| Formula | System | Method | on-site force constant of Cu along the softest direction [eV/Å²] | Middle eigenvalue of the on-site force-constant matrix of Cu [eV/Å²] | on-site IFC of Cu (stiffest axis) [eV/Å²] |
|---|---|---|---|---|---|
| baddeleyite-type HfO2 | Cu substitutional on Hf, charge -2, 1 unpaired electron, Cu relaxed off the site | PBEsol | 4.1 | 14.5 | 19.4 |